Simulation summary

| crystal | space group | case | functional | remark | result | expt. |
|---|---|---|---|---|---|---|
| Mo3NiB3 (molybdenum nickel boride) | Cmcm, #63 | C_B (next to 2 B), 1 in 18 | hybrid DFT (HSE06) | - | near-Fermi-level density of states (DOS, window half-width ≈ 0.4 eV) 0.276 states/eV per atom | - |
| Sc3TaNb2C6 (scandium tantalum niobium carbide) | C2/m, #12 | (010) surface plane, 9.5 Å film | r2SCAN+SOC | - | work function Φ 3.45 eV | - |
| Hf5NbC3 (hafnium niobium carbide) | P31m, #157 | - | PET-OMat-S (machine-learned potential) | - | polycrystalline shear modulus in the Voigt-Reuss-Hill approximation 52.46 GPa; VRH-averaged elastic modulus E 140.5 GPa; highest Gamma-point phonon wavenumber of the calculated cell 607.6 cm^-1; ΔE_mix vs. P-3m1 Nb2C and P-3m1 Hf2C 8.727 meV atom⁻¹; Hill-averaged Poisson ratio 0.339 | - |
| Ni8PtSi3 (nickel platinum silicide) | P1, #1 | close pair | DFT (PBEsol) | doubtful: the cells may differ in a second way, such as a distortion that only some of them made, so their differences needn't come from the stated change | binding energy E_b of the defect pair (negative for attraction) -0.129 eV | - |
| MnHfSb2 | P-3m1 | (10-10) surface, 13.7 Å film | BLYP | - | near-Fermi-level density of states (DOS, window half-width ≈ 0.2 eV) 0.642 states/eV per atom; spin polarization near the Fermi level -0.80 %; largest atomic spin magnetic moment 3.614 μB | - |
| ordered Hf0.25Ti0.75MoC2 | P2/m, #10 | Hf_Ti× (site 2 of 2), 32-atom cell | DFT (PBEsol) | - | near-Fermi-level density of states (DOS, window half-width ≈ 0.4 eV) 0.329 states/eV per atom | - |
| Sr4IrO6 (strontium iridium oxide) | R-3c, #167 | As_O, 1 in 24 | DFT (r2SCAN) | - | lattice parameter a 9.691 Å; c-axis lattice parameter 12.14 Å; average nearest-neighbor distance at the doped site 1.956 Å; volume change per atom 2.457 % | - |
| Co-Pt-Ni compound CoPtNi2 | I4/mmm, #139 | - | optB86b-vdW | doubtful: it includes the strain energy of another functional's geometry | ΔE_f -0.05 eV atom⁻¹ | - |
| Ta2NbWS8 (tantalum niobium tungsten sulfide) | P3m1, #156 | V_S× (site 8 of 8), 48-atom cell | r2SCAN+SOC | doubtful: the cells may differ in a second way, such as a distortion that only some of them made, so their differences needn't come from the stated change | near-Fermi-level density of states (DOS, window half-width ≈ 0.4 eV) 0.488 states/eV per atom | - |
| Mo2GaC MAX phase | P63/mmc, #194 | Ag_Mo, 25% Ag | DFT (PBEsol) | - | near-Fermi-level density of states (DOS, window half-width ≈ 0.4 eV) 0.567 states/eV per atom | - |
| Y-Rh-Sn compound YRh2Sn | I4/mmm, #139 | Ga_Sn, 1 in 8 | AM05 | - | near-Fermi-level density of states (DOS, window half-width ≈ 0.4 eV) 0.441 states/eV per atom | - |
| Sc3FeIn3Ge2 (scandium iron indium germanide) | P31m, #157 | Sc_Ge×, 27-atom cell, from the pure elements | r2SCAN+rVV10 | doubtful: it includes the strain energy of another functional's geometry | formation energy E_f 3.46 eV | - |
| Mg2HgSe3 | Cc | (010) surface, 12.7 Å film | r2SCAN+SOC | doubtful: it includes the strain energy of another functional's geometry | E_surf 0.37 J/m2 | - |
| SrCaIr2Si2 | P4mm | - | DFT (r2SCAN) | - | near-Fermi-level density of states (DOS, window half-width ≈ 0.4 eV) 0.442 states/eV per atom | - |
| Fe-Ga compound Fe3Ga | I4/mmm, #139 | - | PBEsol+DMFT | - | largest paramagnetic-state d-shell local moment at long times 2.262 μB; max. d-shell μ_inst 2.567 μB | - |
| Sc3GeTe2(010) slab | C2/c, #15 | 18.1 Å film | DFT (r2SCAN) | - | near-Fermi-level density of states (DOS, window half-width ≈ 0.2 eV) 0.452 states/eV per atom | - |
| Sn4SiCGe4 | P1 | - | DFT (r2SCAN) | - | ΔE_f 0.21 eV atom⁻¹ | - |
| TiNbCAs(11-20) slab | P-3m1, #164 | 6.5 Å film | optB88-vdW | - | work function Φ 4.17 eV | - |
| AgGaP2Se6 | P-31c, #163 | 2D slab, 2 layers | HSE12 | - | calculated band-gap energy 2.02 eV | bulk AgGaP2Se6 (β, trigonal): band gap 1.91 eV |
| Li2BaCd2Ge2 (lithium barium cadmium germanide) | R-3m, #166 | - | DFT (PBEsol) | - | ΔE_f -0.43 eV atom⁻¹ | - |
| FrSeO2F | P21/m | (010) surface, 9.9 Å film | sX-LDA | - | calculated lowest direct band-gap energy E_dir 4.741 eV | - |
| Ga6NP4As | R3 | - | hybrid DFT (HSE06) | - | ΔE_f -0.41 eV atom⁻¹ | - |
| Co-Pd compound Co3Pd | P4/mmm, #123 | Co_Pd×, 32-atom cell | r2SCAN+rVV10 | - | near-Fermi-level density of states (DOS, window half-width ≈ 0.4 eV) 0.801 states/eV per atom; spin polarization near the Fermi level -66.37 %; total spin moment m_s of the cell 49.94 μB; largest atomic spin magnetic moment 2.077 μB | - |
| Sn5As4P | I4/mmm | (100) surface, 8.0 Å film | MACE-MPA-0 (machine-learned potential) | - | E_surf 0.35 J/m2 | - |